When the reaction GeH4(g) → GeH3* + H* (dissociative adsorption) at the two atoms of one dimer (bare Ge and bare Ge) on otherwise H-terminated Si(001)-(2×1) (2.36 nm² cell) is calculated with r2SCAN+rVV10, the TS distance between the two Ge atoms that become bonded is 2.97 Å, the R(H-Ge) in the transition-state geometry, new bond is 1.67 Å, the transition-state interatomic distance of the Ge–H bond broken in the reaction is 1.82 Å and the lower bound on ν_imag at the transition state is 287 cm^-1. We ran ωB97M-V with measured sublimation enthalpies and rev-vdW-DF2's formation energy of the solid on the reaction 6 Al(CH3CH(CH2)CH3)3(g) + Ru(CO)4(g) → RuAl6(s) + 9 CH3CH(CH3)CH3(g) + 9 CH3C(CH2)CH3(g) + 4 CO(g) (remark: this method missed its lab check) and found that its reaction enthalpy at 298 K is -0.99 eV. We ran DFT (LDA) on antipolar orthorhombic Pbca HfO2 (clamped to the polar phase's (101) plane at -2% biaxial strain, in its own lowest orientation) (remark: not checked against measurements) and found that its shortest pseudocubic lattice parameter is 4.878 Å, its b_pc (a_pc ≤ b_pc ≤ c_pc) is 4.986 Å and its longest edge of the pseudocubic cell is 5.170 Å. When HF adsorbed on GaN(10-10), with one F on each top Ga and one H on each top N (coverage 1.01 per nm², intact) is calculated with ωB97M-V//r2SCAN+rVV10 (remark: not checked against measurements), the adsorption energy, negative when adsorption is favourable is -0.56 eV. When the gas-phase dissociation GaMe2(O2CH) → GaMe2 + O2CH is calculated with B2GP-PLYP-D3(BJ)//ωB97X-D3(BJ) (remark: not checked against measurements), the bond cleavage energy at 0 K is 5.26 eV. When Si–N bond cleavage by aqueous H2PO4⁻ in the silicon nitride cluster model Si(OH)3-N(SiH3)2 (3 further explicit waters, etchant at 1 mol/L, associative path) is calculated with LC-ωPBE-D3(BJ)/SMD//B3LYP-D4 (remark: this method missed its lab check), the product-complex free energy at 25 °C, referenced to the free reactants is -16.3 kJ/mol. When nitrogen substituting for oxygen in amorphous indium gallium zinc oxide (In:Ga:Zn = 10:1:1) (at an O site originally bonded to In at 2.07 Å, In at 2.10 Å, In at 2.16 Å, Fermi level at the conduction band minimum, against ½N2 and ½O2) is calculated with DFT (r2SCAN) (remark: a learned potential made the glass; not checked against measurements, and a related check on crystals missed; one site in one model; in a larger cell the conduction band may take its electrons), the ΔE_f (charge -1) is 5.05 eV. We ran r2SCAN+rVV10 on an Er dopant on a W site in tungstenite (WS2) in #194 (remark: this charge state isn't settled) and found that its QTAIM charge of the Er atom with the defect in the -1 charge state is 1.64 e. We ran B3LYP-D4/C-PCM on the first transition state in the aqueous cleavage of the Si-O bond of Si(CH3)-O at a corner of the cage Si4O6, whose other corners bear H (a cluster model of a low-k organosilicate) by H3PO4 (3 further explicit waters, etchant at 1 mol/L, associative path; at this point: Si-O forms and H transfer) and found that its Si-O bond distance (bond to the leaving group) is 1.782 Å, its imaginary-mode frequency ν_i (magnitude) is 519 cm^-1, its interatomic distance r(Si-O) for the developing bond is 1.943 Å and its angle between the forming bond and the leaving-group bond is 178 degrees. When wurtzite-type GaN with magnesium substituted on 16.7% and hafnium on 16.7% of the cation sites ((0001) film at +2% biaxial strain, one quasi-random Ga32Mg8Hf8N48 cell, single domain) is calculated with DFT (r2SCAN) (remark: not checked against measurements), the C11 is 264 GPa, the C12 is 109 GPa, the C13 is 102 GPa, the C33 is 209 GPa and the C44 is 87 GPa. We ran hybrid DFT (HSE06) on polar orthorhombic (Pca21) ZrO2 with Y on 6.25% of the cation sites, compensating vacancies on 1.56% of the O sites and uncompensated vacancies on 3.12% of the O sites (stress-free, one quasi-random Zr30Y2O61 cell, single domain, axis 1 the long one and 3 along the polarization as counted from fluorite) (remark: not checked against measurements) and found that its C44 is 82 GPa, its C55 is 72 GPa and its C66 is 104 GPa. When the fcc Ir(111) / 6.9 Si atoms per nm² / fcc Ir(111) junction (listed from the bottom up, close-packed rows parallel, the two leads aligned) is calculated with DFT (r2SCAN) (remark: an idealized interface), the Bader charge of interlayer Si, averaged over atoms is 1.29 e and the nearest-neighbour Si–Ir spacing (minimum) is 2.44 Å. We ran ωB97M-V//ωB97X-D3(BJ) on the gas-phase dissociative electron attachment e⁻ + SnMe(OMe) → SnMe⁻ + OCH3 (remark: not checked against measurements) and found that its thermochemical reaction threshold ΔE(0 K) is 2.49 eV. When aqueous [Ru(C4H5O6)(H2O)4]²⁺ (octahedral, doublet, ligand bound by 1 alcohol O and 1 carboxyl O, protonated at alcohol O and carboxyl O ×2; ligand, in any protonation state: L-tartrate) is calculated with B3LYP-D4/C-PCM with no outer waters, the O–H distance for the bond involving the most positive hydrogen atom is 0.980 Å, the ZPE is 547.9 kJ/mol and the ligancy of Ru is 6. We ran r2SCAN+rVV10 on the reaction Si-F + HF → Si-F + HF of one molecule with one Si-F bond in fluorosilicate glass (SiOF) with 7% F (modelled as Si36F8O68) (at one 1.58 Å bond picked as typical, with the attacked Si bonded to F at 1.58, O at 1.60, O at 1.61 and O at 1.61 Å, and the leaving F to 1 Si, in the product) (remark: the glass is a bond-switching model) and found that its d(Si–F) between the attacked atom and the F from the molecule is 1.58 Å. When Sb-doped Ti(0001) (one substitutional dopant, site 2.2 Å below the surface) is calculated with rev-vdW-DF2 (remark: this method missed its lab check on pure metals; magnetic, but relaxed without spin), the substitutional incorporation energy (Sb source: gaseous SbH3 minus 3/2 H2, Ti sink: crystalline Ti) is -2.37 eV.